DFT results

crystal & symmetry & theory & lattice constant a [Å] & lattice constant b [Å] & lattice constant c [Å] \\
\hline
monoclinic HgAg2Se2 & C2/m & r2SCAN meta-GGA & 6.471 & 6.001 & 6.735 \\